Calculated properties

Formula; Space group; Theory; Computed bandgap energy [eV]
monoclinic Ba8IrPtAu2; P2/m; r²SCAN; 0.00